First-principles data

1. MoCu$_{2}$Co (space group Cmcm): MACE-MPA-0 (machine-learned potential) K$_{0}$ 193 GPa
2. SrCuPb (space group P63/mmc), on the lattice of SrCuGe: PBEsol K$_{0}$ 102 GPa
3. NaH$_{2}$I (space group P2$_{1}$/m): PET-MAD-S 1.6+D3(BJ) (machine-learned potential) (remark: doubtful) K$_{0}$ 10 GPa
4. LaCr$_{2}$SiGeC (space group P4mm): PET-OMat-S (machine-learned potential) K$_{0}$ 128 GPa
5. Y$_{2}$Ir$_{2}$Co (space group Immm): PET-OMat-S (machine-learned potential) K$_{0}$ 125 GPa
6. SrRuS3 (space group Pnma): MACE-MPA-0 (machine-learned potential) K$_{0}$ 75 GPa
7. Ru$_{2}$Pt$_{7}$ (space group P-31m): HSE06 K$_{0}$ 292 GPa
8. Au$_{2}$Ga (space group Fm-3m): PET-OMat-S (machine-learned potential) K$_{0}$ 92 GPa